First-principles data

B2 nickel monoaluminide, under uniaxial strain of +2% in the [110] direction / PBE / average DOS within approximately ±0.2 eV of the Fermi level: 0.431 states/eV per atom / ⟨vF⟩: 6.843 10⁵ m/s / energy relative to the unstrained structure: 3.386 meV/atom / uniaxial stress σ (positive in tension): 4.458 GPa
AgCuNiBi (space group No. 216), in the AgCuNiSn lattice / r2SCAN / average DOS within approximately ±0.2 eV of the Fermi level: 0.304 states/eV per atom / ⟨vF⟩: 7.566 10⁵ m/s / maximum local spin moment: 0.000 μB
LiSc₂Ga₂ (space group No. 127), -2.4% (100) biaxial strain / r2SCAN / average DOS within approximately ±0.2 eV of the Fermi level: 0.710 states/eV per atom / energy relative to the unstrained structure: 9.202 meV/atom / direction-averaged in-plane stress σip (positive for tension): -3.183 GPa
MoNbSe₄ (space group No. 187), at 4 GPa / PBE+rVV10L / average DOS within approximately ±0.2 eV of the Fermi level: 0.439 states/eV per atom